Calculated properties

Crystal	Space group	System	Theory	Remark	Result
CoAuSi2	Pmn21	-3.6% uniaxial strain along [100], other dimensions held	SevenNet-0 (machine-learned potential)	doubtful: it relaxed to a cell whose proportions differ from the given one's by over 8%	energy relative to the unstrained cell 8.435 meV/atom; uniaxial stress, positive in tension -5.715 GPa
jadeite (AlNaO6Si2)	-	ε_biax = -1.5% in the (001) plane	r2SCAN	-	energy relative to the unstrained cell 4.650 meV/atom; mean in-plane stress, positive in tension -4.723 GPa